When a (010) thin film of SrYAuSe3 (slab thickness of about 8 Å, indexed in the ordered cell, Se atoms nearest the surface replaced with S) is calculated with rev-vdW-DF2, the E_vac − E_CBM is 3.78 eV.
We ran HSE06 on a (100)-oriented surface of GaAl2BN4 [No. 82] (t_film = 8.5 Å) (remark: doubtful: a missing or small moment may come from starting with too little spin, or none) and found that its E_vac − E_CBM is 5.70 eV.
We ran HSE06 on the (11-20) surface of GaAl3As3Sb [P3m1] (10.2 Å film) and found that its E_vac − E_CBM is 3.76 eV.
We ran r2SCAN+SOC on a (11-20)-oriented surface of RbAlSbH [No. 160] (t_film = 8.7 Å) and found that its E_vac − E_CBM is 2.39 eV.
We ran HISS on the (001) surface of SnO2 [Pnma] (11.3 Å film) and found that its E_vac − E_CBM is 6.07 eV. As measured, SnO2 (P42/mnm) has an electron affinity of 5 eV.
We ran r2SCAN+SOC on a (11-20)-oriented surface of Ga3B2P3Sb2 [No. 160] (t_film = 7.5 Å) and found that its E_vac − E_CBM is 4.22 eV.
We ran LDA on a (001)-oriented surface of SrHN [No. 63] (t_film = 13.6 Å) and found that its E_vac − E_CBM is 1.79 eV.
When Te substituting for S in a sheet of NbS2H (1 in 18) is calculated with PBEsol (remark: doubtful), the E_vac − E_CBM is 4.31 eV.
We ran optB86b-vdW on a nanosheet of Hf2SnSe6 [No. 12] (2L) and found that its E_vac − E_CBM is 5.53 eV.
We ran SCAN+rVV10 on the (010) surface of MgCdHgTe3 [Cm] (6.9 Å film) and found that its E_vac − E_CBM is 3.76 eV.
We ran r2SCAN on a (11-20)-oriented surface of Pb4SnS4Te [No. 160] (t_film = 8.5 Å) (remark: doubtful: the cells may differ in a second way, such as a distortion that only some of them made, so their differences needn't come from the stated change) and found that its E_vac − E_CBM is 3.19 eV.
We ran HSE06 on a (11-20)-oriented surface of copper gallium ditelluride (CuGaTe2) [No. 156] (t_film = 8.5 Å) (remark: doubtful: this k-mesh is coarse for a metal) and found that its E_vac − E_CBM is 3.92 eV.